DFT results

PbAl$_2$ZrO$_6$ [R32, #155] | r2SCAN meta-GGA | effective mass of electrons: 1.31 mₑ